Simulation summary

LiGaSe2 (space group P-4m2)
functional: SevenNet-l3i5 (machine-learned potential)
B_0: 36 GPa

InGaSSe2 (space group Cc)
functional: SevenNet-0+D3(BJ) (machine-learned potential)
B_0: 33 GPa

MgCd5S3Se3 (space group P3m1)
functional: PET-MAD-S 1.6+D3(BJ) (machine-learned potential)
B_0: 56 GPa

AgGa2AsTe2 (space group I-4m2)
functional: DFT (PBEsol)
B_0: 54 GPa